First-principles data

## K2Mo2O5(C2O4)2·2H2O (P2_1/c)
r2SCAN with spin–orbit coupling results
spin splitting of the valence band: 0.00 meV
linear-in-k valence-band spin-splitting parameter: 0.00 eV Å
spin-orbit-induced spin splitting in the conduction band: 0.00 meV
conduction-band spin-splitting coefficient α: 0.00 eV Å

## Sc3NiGa3 (C2/m)
r2SCAN results
Re(ε) at 633 nm: -0.60
imaginary permittivity ε″ at 633 nm: 15